Within r²SCANh, Zn5HgSe6 (P1) is found to have a calculated band gap Eg of 1.34 eV. Within HSE03, CaAg2Ge2 (I4/mmm) is found to have a calculated band gap Eg of 0.00 eV. C20H16Br2 (P-1) ((001) biaxial strain, ε = +0.75%) was studied in HSE06+D3, where its unit-cell parameter a equals 4.507 Å, its lattice constant b equals 7.529 Å, its length of lattice vector c equals 12.39 Å, its mass per unit volume equals 1.688 g/cm^3, its mean nearest-neighbor separation equals 1.180 Å and its distance from carbon to the closest atom in its first coordination shell equals 1.082 Å. Within SG4, Ba7Sb3N2 (I4/mmm) (at 3 gigapascals) is found to have a volume of 31.6 Å^3/atom.